First-principles data

compound; symmetry; system; theory; remark; result
Sr2CAs2ClBr; Cm; -; rSCAN; doubtful: it includes the strain energy of another functional's geometry; formation energy -1.16 eV per atom
Ga4AsP3; Amm2; -; GFN1-xTB (tight binding); -; "highest zone-centre vibration of the computed cell 335.3 cm⁻¹; energy of mixing from GaAs and GaP in the P42/mnm structure -12.85 meV/atom"
Mg2Zn2CdS2Te3; Cm; -; DFT (LDA); -; hole mass (harmonic mean over directions) 0.445 m_e
Rb2Zn2OSe2; #12; uniaxially strained by +2% along [100]; r2SCAN+D3(BJ); -; "energy relative to the unstrained cell 2.654 meV/atom; uniaxial stress, positive in tension 1.798 GPa"
Rh3Sn; #139; -; hybrid DFT (HSE06); -; calculated band gap 0.00 eV
K2IClF2; #107; -; DFT-PBEsol; -; highest zone-centre vibration of the computed cell 335.1 cm⁻¹
InGaZnO4; R3m; -0.75% uniaxial strain along [1-100]; DFT (r2SCAN); -; volume 11.6 Å³ per atom
Ni6SnSb; P-6m2; -; vdW-DF2; -; volume 14.2 Å³ per atom
ordered AgAlS0.5Te0.5Se; #5; (001) in-plane biaxial strain of -0.5%; DFT-PBEsol; -; volume 24.4 Å³ per atom
MgRh2Si; #225; -; DFT-PBEsol; -; "elastic constant C44 84.99 GPa; Poisson's ratio (Hill average) 0.327; longitudinal speed of sound in a polycrystal 6.120 km/s; transverse speed of sound in a polycrystal 3.103 km/s; elastic Debye temperature 439.3 K"
CdSn2Se2Te; P3m1; +3% biaxial strain in the (0001) plane; r2SCAN-L; -; volume 28.4 Å³ per atom
LaPtSn; #187; (11-20) in-plane biaxial strain of -3.6%; DFT-PBEsol; -; "density of states within about 0.2 eV of the Fermi level 0.469 states/eV per atom; mean Fermi velocity 4.461 10⁵ m/s; mean in-plane stress, positive in tension -4.841 GPa"
V2MoIr; #225; -; hybrid DFT (HSE06); -; volume 13.7 Å³ per atom
CaC2 (calcium acetylide); #15; at the lattice parameters of SrC2; SCAN; -; calculated band gap 2.84 eV
CaSnN2; #122; -; DFT-PBEsol; doubtful: the cell is unstable against strain in DFT; "elastic constant C11 238.6 GPa; elastic constant C12 69.00 GPa; elastic constant C13 80.82 GPa; elastic constant C33 68.29 GPa; elastic constant C44 58.31 GPa"
SnSTe; #24; -; DFT (LDA); "doubtful: it relaxed to a cell whose proportions differ from the given one's by over 8%; without LO-TO splitting"; highest zone-center phonon 317 cm⁻¹